Within r2SCAN+U+rVV10, monoclinic TlFe2Br8 (space group C2/m) is found to have a modulus of rigidity of 4.3 GPa, a tensile modulus of 11.4 GPa, a Poisson coefficient of 0.32, a crystallographic density D_x of 4.44 g/cm^3, a modulus of hydrostatic compression of 10.3 GPa and an elastic anisotropy index Aᵁ of 1.5.
Within r2SCAN+U, monoclinic Ba2La2Co4O11 (space group P2/m) is found to have a modulus of rigidity of 73.2 GPa, a tensile modulus of 187 GPa, a Poisson coefficient of 0.28, a crystallographic density D_x of 6.61 g/cm^3, a modulus of hydrostatic compression of 139 GPa and an elastic anisotropy index Aᵁ of 0.13.
Within r2SCAN meta-GGA, Sc5MgIn2 (space group Amm2) is found to have a modulus of rigidity of 35.3 GPa, a tensile modulus of 89.6 GPa, a Poisson coefficient of 0.27, a crystallographic density D_x of 4.34 g/cm^3, a modulus of hydrostatic compression of 64.4 GPa and an elastic anisotropy index Aᵁ of 0.38.
Within r2SCAN meta-GGA, hexagonal Sc4C2AsS (space group P-6m2) is found to have a modulus of rigidity of 83.9 GPa, a tensile modulus of 206 GPa, a Poisson coefficient of 0.23, a crystallographic density D_x of 4.08 g/cm^3, a modulus of hydrostatic compression of 126 GPa and an elastic anisotropy index Aᵁ of 0.06.
tetragonal SrAgZnGa2 (space group I-4m2) was studied in r2SCAN meta-GGA, where its modulus of rigidity equals 27.6 GPa, its tensile modulus equals 72.0 GPa, its Poisson coefficient equals 0.30, its crystallographic density D_x equals 6.32 g/cm^3, its modulus of hydrostatic compression equals 60.8 GPa and its elastic anisotropy index Aᵁ equals 0.46.
rhombohedral Sr6Mn5O15 (space group R32) was studied in r2SCAN+U, where its modulus of rigidity equals 55.0 GPa, its tensile modulus equals 142 GPa, its Poisson coefficient equals 0.29, its crystallographic density D_x equals 5.16 g/cm^3, its modulus of hydrostatic compression equals 110 GPa and its elastic anisotropy index Aᵁ equals 0.78.
Within r2SCAN meta-GGA, orthorhombic Ru5IrGa6 (space group Immm) is found to have a modulus of rigidity of 102 GPa, a tensile modulus of 267 GPa, a Poisson coefficient of 0.31, a crystallographic density D_x of 11.4 g/cm^3, a modulus of hydrostatic compression of 230 GPa and an elastic anisotropy index Aᵁ of 0.15.
orthorhombic La6PtZn5 (space group Cmmm) was studied in r2SCAN meta-GGA, where its modulus of rigidity equals 23.9 GPa, its tensile modulus equals 62.6 GPa, its Poisson coefficient equals 0.31, its crystallographic density D_x equals 7.19 g/cm^3, its modulus of hydrostatic compression equals 55.7 GPa and its elastic anisotropy index Aᵁ equals 0.19.
Within r2SCAN+U, LiMnPO4 (space group Pnma) is found to have a modulus of rigidity of 46.2 GPa, a tensile modulus of 119 GPa, a Poisson coefficient of 0.28, a crystallographic density D_x of 3.46 g/cm^3, a modulus of hydrostatic compression of 91.3 GPa and an elastic anisotropy index Aᵁ of 0.17. In the lab, LiMnPO4 (Pnma) shows a density of 3.5 g/cm³ (lithiophilite).
Within r2SCAN meta-GGA, trigonal Ta2Ru (space group P-3m1) is found to have a modulus of rigidity of 112 GPa, a tensile modulus of 293 GPa, a Poisson coefficient of 0.31, a crystallographic density D_x of 15.7 g/cm^3, a modulus of hydrostatic compression of 250 GPa and an elastic anisotropy index Aᵁ of 0.36.
cubic MgCoNiGa (space group F-43m) was studied in r2SCAN meta-GGA, where its modulus of rigidity equals 73.6 GPa, its tensile modulus equals 185 GPa, its Poisson coefficient equals 0.26, its crystallographic density D_x equals 6.98 g/cm^3, its modulus of hydrostatic compression equals 127 GPa and its elastic anisotropy index Aᵁ equals 1.0.
Within r2SCAN meta-GGA, AuCu3-type YSn3 (space group Pm-3m) is found to have a modulus of rigidity of 14.2 GPa, a tensile modulus of 39.6 GPa, a Poisson coefficient of 0.40, a crystallographic density D_x of 7.14 g/cm^3, a modulus of hydrostatic compression of 63.0 GPa and an elastic anisotropy index Aᵁ of 3.5.